Computed values

The (001) surface of MgZnPtO4 [Imma] (ending in Pt2O4 over Zn, from the bulk band edges) was studied in r²SCAN, where its ionization energy equals 5.95 eV.
Within r²SCAN, a (0001)-oriented surface of yttrium scandate [R-3] (terminated by Sc over 3 O, from the bulk band edges) is found to have an ionization energy of 4.22 eV.
Within HSE, a (10-1)-oriented surface of ordered Hg0.5Cd0.5Te [Cm] (terminated by HgCdTe2 over HgCdTe2, from the bulk band edges) is found to have an ionization energy of 5.48 eV.
Within HSE, a (100)-oriented surface of silver indium diphosphate [P21/c] (terminated by O over O and P, from the bulk band edges) is found to have an ionization energy of 8.35 eV.
Within r²SCAN, a (-112)-oriented surface of AgBiFe2O6(O2) [P1] (terminated by Ag over O, from the bulk band edges) is found to have an ionization energy of 5.84 eV.
A (001)-oriented surface of Sn2OF5 [C2/m] (terminated by half a layer of Sn over F, from the bulk band edges) was studied in HSE, where its ionization energy equals 7.50 eV.
A (0001)-oriented surface of Bi6SnTe10 [R-3m] (terminated by Te over Bi, Te, Bi, Te, Te, Bi, Te and Sn, from the bulk band edges) was studied in r2SCAN+rVV10, where its ionization energy equals 5.10 eV.
A (101)-oriented surface of LaPS [Pnma] (terminated by La over LaS, from the bulk band edges) was studied in HSE, where its ionization energy equals 3.82 eV.
Within r²SCAN, the (10-1) surface of K3Ho(PO4)2 [P21/m] (ending in 3 O over K, from the bulk band edges) (remark: 4f levels left out) is found to have an ionization energy of 5.65 eV.
A (010)-oriented surface of ordered Cd0.2Zn0.8Se0.8S0.2 [Imm2] (terminated by Se over Zn and CdS, from the bulk band edges) was studied in HSE, where its ionization energy equals 6.39 eV.
A (10-1)-oriented surface of CuPt2S4 [P2/m] (terminated by S over Pt2S2, from the bulk band edges) was studied in r²SCAN, where its ionization energy equals 5.98 eV.
Within r²SCAN, the (001) surface of Ag2CdGeS4 [I-42m] (ending in half a plane of Ag over 2 S, from the bulk band edges) is found to have an ionization energy of 5.31 eV.
A (001)-oriented surface of RbSn2Br5 [I4/mcm] (terminated by half a layer of Sn2Br over 2 Br, from the bulk band edges) was studied in r2SCAN+rVV10, where its ionization energy equals 6.07 eV.
A (011)-oriented surface of AgCoPO4 [P-1] (terminated by O over O and AgCoP, from the bulk band edges) was studied in r2SCAN+U, where its ionization energy equals 6.01 eV.
Within HSE, the (110) surface of AgInTeS [Cc] (ending in Te over In, from the bulk band edges) is found to have an ionization energy of 5.69 eV.
Within r²SCAN, the (100) surface of Cs3U2O6(PO4) [C2/c] (ending in O over Cs, from the bulk band edges) is found to have an ionization energy of 5.33 eV.
Within r²SCAN, a (01-12)-oriented surface of CaZn3(CO3)4 [R32] (terminated by O over O, ZnC, O and O, from the bulk band edges) is found to have an ionization energy of 6.88 eV.
Within HSE, a (010)-oriented surface of KCuZrSe3 [Cmcm] (terminated by half a layer of K over 2 Se, from the bulk band edges) is found to have an ionization energy of 2.44 eV.
Within HSE, a (101)-oriented surface of beta-K2SO4-type rubidium tetrachlorocobaltate(II) (terminated by 2 Cl over Rb, from the bulk band edges) is found to have an ionization energy of 6.85 eV.
The (01-12) surface of Ba7CaIr2O12 [R32] (ending in BaCa (out of Ba3Ca) over O and O, from the bulk band edges) was studied in r²SCAN (remark: The ionisation energy lies outside the usual range, so it may be wrong), where its ionization energy equals 2.32 eV.
Within HSE, a (010)-oriented surface of SrCaYBiO6 [P-1] (terminated by O over O and SrO, from the bulk band edges) is found to have an ionization energy of 7.34 eV.
Within r2SCAN+rVV10, a (101)-oriented surface of vanadium pentafluoride [Pnma] (terminated by 3 F over V (out of VF), 2 F, 2 F, F (out of VF), VF2 and F, from the bulk band edges) is found to have an ionization energy of 10.48 eV.
Within r²SCAN, a (110)-oriented surface of Ho3GaO6 [Cmc21] (terminated by O over Ho, from the bulk band edges) (remark: 4f levels left out) is found to have an ionization energy of 5.67 eV.
A (100)-oriented surface of AgHg2BS4 [Pmn21] (terminated by AgBS2 over S, from the bulk band edges) was studied in HSE, where its ionization energy equals 6.34 eV.